DFT results

AsI2LiMg2 (P-3m1), (0001) facet by r2SCAN+rVV10 => surface energy σ 0.32 J/m²
Sr2Sn (P-62m) by r2SCAN+rVV10 => D_calc 4.27 g cm⁻³, decomposition energy (negative if stable) 35 meV atom⁻¹, E_coh per atom 3.17 eV atom⁻¹ [measured: Sr2Sn (NiSiTi type, Pnma): density 4.29 g/cm³ (X-ray diffraction)]
AgCsSTe2Zr (P2_1/m) by r2SCAN+rVV10 => incompressibility 32 GPa
CuGeZr (I4/mmm) by r²SCAN => mean energy for a set of vacant lattice sites 2.34 eV
BaHf4Te12Y2 (C2/m) by r²SCAN => net spin moment 0.00 μB per atom
Ni16MoSi7O32 (P-43m) by r2SCAN+U => net spin moment 0.00 μB per atom
AuBMn (Cmcm) by r²SCAN => shear elastic modulus 72 GPa, tensile modulus 186 GPa
AuF31Ge16 (P1) by r2SCAN+D4 => D_calc 4.18 g cm⁻³, decomposition energy (negative if stable) 43 meV atom⁻¹
CsKPbTiO4 (R3) by DD-r2SCANH with spin-orbit coupling => bandgap difference (lowest direct − fundamental, DD-r2SCANH) 0.04 eV
Al2As3In (Cmc2_1) by HSE => theoretical VBM–CBM gap 2.01 eV
Mg4Zn3O7 (C2/m) by r²SCAN => formation energy per atom -2.36 eV atom⁻¹
Al6GeMgP8 (Pmn2_1) by HSE => theoretical VBM–CBM gap 2.08 eV
Au5Co15N4 (P-3m1) by r²SCAN => incompressibility 197 GPa
Be3MgPo2Te2 (P-4m2) by G0W0 from r2SCAN => electron energy at the onset of rapid impact ionization from G0W0 6.5 eV, G0W0 onset of fast hole-initiated impact ionisation 10.9 eV, G0W0 electron lifetime at 15 eV above the CBM 0.55 fs, theoretical Eg (G0W0, as used in the ionization rates) 2.92 eV
Ca5O8Y2 (Immm) by r²SCAN => net spin moment 0.00 μB per atom
BiTi2O4 (C2/m) by r²SCAN => incompressibility 36 GPa